Calculated properties

r2SCAN meta-GGA run on K₂Ta₄O₁₁ [R3̄c] finished: V/N = 12.4 Å³ per atom
r2SCAN meta-GGA run on delafossite PdRhO₂ finished: V/N = 12.0 Å³ per atom
r2SCAN+rVV10 run on Ba3Sn2 [P4/mbm] finished: V/N = 42.2 Å³ per atom
HSE06 hybrid DFT run on La12In20O47Se [P1] finished: V/N = 15.1 Å³ per atom